DFT results

According to SevenNet-0 (machine-learned potential), ScHfS [P4/nmm] has a formation energy of -1.2 eV per atom.
At the PET-MAD-S 1.6 (machine-learned potential) level, SrBeSi2As4 [I-4] shows a formation energy of -0.2 eV per atom.
At the r²SCAN+SOC level, tetragonal BaAu2Ga2 [#139] shows a formation energy of -0.6 eV per atom.
According to r2SCAN, trigonal Ba2CN2F2 [#164] has a formation energy of -2.4 eV per atom.
At the HSE06 level, tetragonal Ru4RhAl5 [#83] (remark: doubtful: it includes the strain energy of another functional's geometry) shows a formation energy of -1.0 eV per atom.
At the LDA level, Ba2MgS3 [P-3m1] shows a formation energy of -1.9 eV per atom.
According to optB86b-vdW, orthorhombic Ca4InGa5Si2 [#44] (remark: doubtful: it includes the strain energy of another functional's geometry) has a formation energy of -0.4 eV per atom.
According to RPA@r²SCAN, trigonal Hf3C2N [#164] has a formation energy of -1.4 eV per atom.
At the MACE-MPA-0 (machine-learned potential) level, cubic FeNi3S4 [#215] shows a formation energy of -0.4 eV per atom.
At the PET-OMat-S (machine-learned potential) level, orthorhombic BaZrS3 [#65] shows a formation energy of -1.8 eV per atom.
According to r²SCAN+SOC, tetragonal BaPdInSn2 [#107] has a formation energy of -0.7 eV per atom.
According to RPA@r²SCAN, trigonal GaSiCN [#156] has a formation energy of -0.5 eV per atom.